With DFT-PBEsol, we obtain for rhombohedral Y3CsTe4 (R-3m, no. 166) a heat of formation of -1.39 eV per atom.
Calculations on orthorhombic Rb2AsP2 (Fmmm, no. 69) with DFT-HSE06 yield a calculated bandgap of 1.16 eV.
With DFT-r2SCAN, we obtain for interstitial H in Hf11N15 (C2/m) a binding energy of a single interstitial H atom of 2.61 eV, a ΔV_rel(H_i) of -0.3 Å³ and a change in total magnetization of the cell upon insertion of one H atom of 0.68 μ_B.
With DFT-HSE06, we obtain for monoclinic Al2ZnCuGeSi2BN8 (Pc, no. 7) a volume per atom of 9.7 A^3/atom.
Calculations on H in an interstitial position in hexagonal MoO3 (P63/m, no. 176) with the study of a defect in HSE06 (with r²SCAN's lattice and size correction) yield an EC − ED of interstitial hydrogen (HSE06) of 1.46 eV, an acceptor transition level of the defect above the valence band maximum (HSE06) of 4.48 eV, a distance of the deepest charge transition level from the closer band edge, calculated with HSE06 of 1.46 eV and a formation energy of interstitial H⁺ at the valence band maximum (HSE06, relative to H2 gas) of -2.67 eV.
Calculations on triclinic V2FeMgO8 (P-1, no. 2) with r²SCAN+U yield a volume per atom of 11.8 A^3/atom.
In the lab, CrAsO4 (phase not stated) shows a formation enthalpy of -1062.1 kJ/mol (298.15 K). With DFT-r2SCAN, we obtain for CrAsO4 (Cmcm) a heat of formation of -1.77 eV per atom.
Calculations on trigonal CaSrKNF2 (P-3m1, no. 164) with DFT-r2SCAN yield a heat of formation of -2.40 eV per atom.
With HSE06+D3, we obtain for tetragonal AlCuSi2P4 (I-4, no. 82) a calculated bandgap of 1.61 eV.
With DFT-HSE06, we obtain for monoclinic ZrNa2Se3 (C2/m, no. 12) a calculated smallest direct gap of 2.32 eV, a calculated band gap including spin-orbit coupling of 2.01 eV, a volumetric mass density of 4.30 g/cm^3 and an E_hull (compound itself excluded from the hull) of -90 meV atom⁻¹.
With DFT-r2SCAN, we obtain for monoclinic Ca7Ag24LiF48 (Cm, no. 8) a volumetric mass density of 5.12 g/cm^3, an E_hull (compound itself excluded from the hull) of 65 meV atom⁻¹ and an E_coh of 3.61 eV per atom.
Calculations on AsON (I212121) with r²SCAN+rVV10 yield a heat of formation of -0.25 eV per atom.
Calculations on hexagonal Lu2GdRb3O6 (P63/mcm, no. 193) with DFT-r2SCAN yield a heat of formation of -2.92 eV per atom.
When NbGe2 (P6222) is measured, the formation enthalpy is -20.8 kcal/mol (298 K). Calculations on tetragonal NbGe2 (I4/mmm, no. 139) with DFT-r2SCAN yield a heat of formation of -0.24 eV per atom.
Calculations on rhombohedral Ga7In6SbP14 (R3, no. 146) with r²SCANh yield a magnetic moment per atom of 0.00 μB per atom.
With r²SCAN+rVV10, we obtain for triclinic RbCs6SiAs7S15 (P1, no. 1) a volume per atom of 30.8 A^3/atom.
Calculations on monoclinic TiZn8Cu16Si7Te16S16 (P2, no. 3) with r²SCANh yield a calculated bandgap of 1.46 eV.
With DFT-PBEsol, we obtain for the (11-20) surface plane of trigonal Ga4Zn2Ir2Co3 (P-3m1, no. 164) (no spin) a surface energy of 1.62 J/m².
Calculations on monoclinic Cd4Si2O7F2 (P21/c, no. 14) with DFT-HSE06 yield a calculated smallest direct gap of 3.83 eV, a calculated band gap including spin-orbit coupling of 3.75 eV, a volumetric mass density of 5.50 g/cm^3 and an E_hull (compound itself excluded from the hull) of 10 meV atom⁻¹.
With r²SCAN+U, we obtain for triclinic SnFe6K6Si17O48 (P1, no. 1) a shear modulus G of 22 GPa and a Young's modulus E of 59 GPa.
Calculations on rhombohedral AcKONH (R3m, no. 160) with DFT-r2SCAN yield a calculated bandgap of 2.71 eV.
With optB86b-vdW, we obtain for orthorhombic Bi2PbO4 (Pcc2, no. 27) a calculated bandgap of 1.61 eV.
Calculations on tetragonal GaCsO2 (I-42d, no. 122) (element: Ga) with r²SCAN-L yield an average σ_iso(⁷¹Ga) of 1551 ppm and a spread of σ(⁷¹Ga) over crystallographic sites of 0 ppm.
With DFT-HSE06, we obtain for hexagonal Ga3InO3N2 (P63/mmc, no. 194) a calculated smallest direct gap of 2.63 eV, a calculated band gap including spin-orbit coupling of 2.62 eV, a volumetric mass density of 6.41 g/cm^3 and an E_hull (compound itself excluded from the hull) of 46 meV atom⁻¹.
Calculations on the (11-23) surface of PdGa5Al3O14 (R3) with DFT-r2SCAN yield a surface energy of 1.34 J/m².
Calculations on the (111) surface plane of tetragonal Au7Hf2Y (P4/mmm, no. 123) with DFT-r2SCAN yield a surface energy of 1.20 J/m².
With DD-RSH-CAM, we obtain for rhombohedral SrBON (R3c, no. 161) a calculated Eg (DD-RSH-CAM) of 5.91 eV.
When GaAsO4 (P3121) is measured, the density is 4.2 g/cm³ (hexagonal, calculated from X-ray cell). Calculations on alpha-quartz-type GaAsO4 (P3121) with r²SCAN+rVV10 yield a volumetric mass density of 4.34 g/cm^3, an E_hull (compound itself excluded from the hull) of 20 meV atom⁻¹ and an E_coh of 4.60 eV per atom.
Calculations on the (111) surface of CoNiZnGa5 (Pmn21) with RPBE (remark: relaxed again to a volume 9% larger than its try's) yield a RPBE-calculated hydrogen adsorption energy ΔE_H* of -0.24 eV.
Calculations on tetragonal NbZr4N5 (I4/mmm, no. 139) with DFT-r2SCAN yield a compression modulus of 271 GPa.
With r²SCAN+rVV10, we obtain for the (0001) surface plane of trigonal BSCl (P-3m1, no. 164) an IP of 6.02 eV.
With DFT-PBEsol, we obtain for rhombohedral Pd6Y2B (R-3m, no. 166) a magnetic moment per atom of 0.00 μB per atom.